Computed values

crystal & space group & functional & result \\
\hline
Au$_5$Si$_2$Te$_7$ & #5 & r2SCAN+rVV10 & average Bader volume of Au 28.3 Å3; average Bader volume of Si 18.1 Å3; average Bader volume of Te 32.6 Å3 \\
CsWP$_2$O$_8$ & #12 & r2SCAN+U & average Bader volume of Cs 36.9 Å3; average Bader volume of W 9.5 Å3; average Bader volume of P 2.9 Å3; average Bader volume of O 16.3 Å3 \\
NbTaO$_5$ & #9 & r2SCAN & average Bader volume of Ta 9.2 Å3; average Bader volume of Nb 9.9 Å3; average Bader volume of O 14.4 Å3 \\
Ti2V2O7 & P1 & r2SCAN+U & average Bader volume of Ti 7.7 Å3; average Bader volume of V 8.5 Å3; average Bader volume of O 14.4 Å3 \\
Sr3Co2O7 & I4/mmm & r2SCAN+U & average Bader volume of Sr 15.7 Å3; average Bader volume of Co 6.8 Å3; average Bader volume of O 12.5 Å3 \\
Li$_2$NaAsS$_4$ & #121 & r2SCAN & average Bader volume of Na 10.4 Å3; average Bader volume of Li 3.8 Å3; average Bader volume of As 13.9 Å3; average Bader volume of S 34.1 Å3 \\
Pd$_2$SrAs$_2$ & #129 & r2SCAN & average Bader volume of Sr 18.2 Å3; average Bader volume of Pd 19.9 Å3; average Bader volume of As 20.9 Å3 \\
La$_4$CBiSb & #63 & r2SCAN+rVV10 & average Bader volume of La 25.5 Å3; average Bader volume of C 17.3 Å3; average Bader volume of Bi 48.9 Å3; average Bader volume of Sb 48.0 Å3 \\